DFT results

| crystal | space group | case | theory | remark | result |
|---|---|---|---|---|---|
| trigonal HfOsP | P31m | neutral Os antisite on the Hf site, 27-atom cell | DFT (r2SCAN) | - | density of states within about 0.4 eV of the Fermi energy 0.378 states/eV per atom |
| Ta4AlC3 MAX phase | - | substitutional Cl on the C site (site 1 of 2), 16.7% Cl | HSE12s | - | density of states within about 0.4 eV of the Fermi energy 0.323 states/eV per atom |
| tetragonal VIr2 | I41/amd | - | DFT (r2SCAN) | - | density of states within about 0.4 eV of the Fermi energy 0.706 states/eV per atom; spin polarization ratio near the Fermi energy 29.49 %; largest atomic spin magnetic moment 0.560 μ_B |
| orthorhombic Sc4PtAu3 | Pmmm | neutral Au antisite on the Sc site (next to 6 Au, 2 Pt and 6 Sc), 32-atom cell, from the pure elements | hybrid DFT (HSE06) | doubtful: it includes the strain energy of another functional's geometry | ΔEf 0.41 eV |
| K2OsBr6 | C2/m | (110) surface, 17.6 Å film | mBEEF | - | net spin moment 0.22 μ_B/atom |
| NbMo2SSe5 | - | neutral Se vacancy (site 1 of 5) in a sheet, 27-atom cell | rev-vdW-DF2 | doubtful | work function φ 5.46 eV |
| monoclinic Mn4GaAl5 | C2/m | (100)-oriented surface, 17.7 Å film | DFT (r2SCAN) | - | calculated E_gap 0.00 eV |
| rhombohedral IrCo2Pt | R-3m | (11-20)-oriented surface, 6.6 Å film | SevenNet-0 (machine-learned potential) | - | E_surf 2.47 J m⁻² |
| tetragonal MgCoGe | P4/nmm | (100)-oriented surface, 17.3 Å film | MACE-MPA-0 (machine-learned potential) | - | E_surf 1.20 J m⁻² |
| tetragonal Fe4NiAl5 | P4/mmm | (110)-oriented surface, 4.0 Å film | DFT (PBEsol) | - | E_surf 2.02 J m⁻² |
| Heusler YPd2Sn | - | (110)-oriented surface, 7.1 Å film | PET-OMat-S (machine-learned potential) | - | E_surf 0.93 J m⁻² |
| orthorhombic TaPd2 | Immm | - | optB88-vdW | - | density of states within about 0.4 eV of the Fermi energy 0.586 states/eV per atom |
| orthorhombic Mn5Co6Ge | Immm | - | PET-OMat-S (machine-learned potential) | - | atomic volume 11.5 Å3/atom |
| Ba2Pt4Ga3Sb | C222 | Ag substituting for Pt (site 1 of 3), 1 in 12 | hybrid DFT (HSE06) | - | density of states within about 0.4 eV of the Fermi energy 0.316 states/eV per atom |
| monoclinic calcium triphosphide | C2/m | (100)-oriented surface, 7.9 Å film | DFT (r2SCAN) | - | ⟨dNN⟩ 2.325 Å; slab thickness between the outermost nuclei 6.523 Å; shortest interatomic contact 2.064 Å |
| orthorhombic SrMg5In6 | Cmmm | (010)-oriented surface, 14.2 Å film | hybrid DFT (HSE06) | - | calculated E_gap 0.00 eV |
| rhombohedral Ag12In6Sn | R-3 | neutral In vacancy, 38-atom cell, from the pure elements | SOGGA | doubtful: it includes the strain energy of another functional's geometry | ΔEf 0.78 eV |
| orthorhombic TaNb15 | Cmmm | neutral O interstitial, 32-atom cell, Nb-rich | TM | doubtful: it includes the strain energy of another functional's geometry | ΔEf -4.11 eV |
| trigonal CaZnIn | P31m | substitutional Ni on the Zn site, 1 in 9 | DFT (LDA) | - | density of states within about 0.4 eV of the Fermi energy 0.608 states/eV per atom |
| fluorite-type CoSi2 | Fm-3m | Cd substituting for Co, 1 in 16 | BEEF-vdW | - | substitution energy E_sub 3.99 eV |
| tetragonal Rb2WClBr5 | I4mm | neutral Br vacancy (site 1 of 2), 36-atom cell | DFT (r2SCAN) | doubtful: a missing or small moment may come from starting with too little spin, or none | density of states within about 0.4 eV of the Fermi energy 0.850 states/eV per atom |
| triclinic Au3Te6Br2Cl | P1 | - | DFT (LDA) | doubtful: it includes the strain energy of another functional's geometry | energy relative to the composition-weighted average of AuTe2Cl and AuTe2Br in their Cm forms 2.597 meV/atom |
| cubic CmO2 | Fm-3m | (111)-oriented surface, 9.3 Å film | DFT (PBEsol) | - | net spin moment 2.00 μ_B/atom |
| orthorhombic Sc2ZrNi4Si4 | Immm | - | hybrid DFT (HSE06) | - | density of states within about 0.4 eV of the Fermi energy 0.346 states/eV per atom |
| rhombohedral SnGe6Si | R3 | neutral Ge antisite on the Sn site, 32-atom cell, from the pure elements | optB88-vdW | - | ΔEf -0.04 eV |
| cubic Laves phase NbCr2 | - | substitutional Sn on the Cr site, 1 in 16 | LAK | doubtful: it includes the strain energy of another functional's geometry | substitution energy E_sub -0.15 eV |
| K2TaNbO6 | Imm2 | neutral O vacancy (site 2 of 3), 30-atom cell | r²SCAN+D3(BJ) | doubtful: the moment doesn't fit the electron count, so bands are partly filled on this k-mesh | net spin magnetic moment per cell 1.06 μ_B; largest atomic spin magnetic moment 0.121 μ_B |
| monoclinic PtPd4Bi | C2/m | (010)-oriented surface, 8.5 Å film | rev-vdW-DF2 | doubtful: it includes the strain energy of another functional's geometry | E_surf 1.69 J m⁻² |
| cubic TiNiSb | F-43m | substitutional Cu on the Ni site, 1 in 8 | TM | doubtful: it includes the strain energy of another functional's geometry | substitution energy E_sub 1.48 eV |
| rhombohedral Sr3Au2 | R-3 | substitutional In on the Au site, 1 in 12 | DFT (r2SCAN) | - | lattice constant a 9.712 Å; cell length c 18.56 Å; average distance from the dopant site to its 9 nearest neighbors 3.384 Å; relative change in volume per atom 1.562 % |
| rhombohedral cobalt monoselenide | R-3m | nanosheet, 2 layers | DFT (r2SCAN) | - | density of states within about 0.2 eV of the Fermi energy 0.851 states/eV per atom |
| Nb2W2Mo3C7 | P3m1 | - | hybrid DFT (HSE06) | - | density of states within about 0.4 eV of the Fermi energy 0.274 states/eV per atom |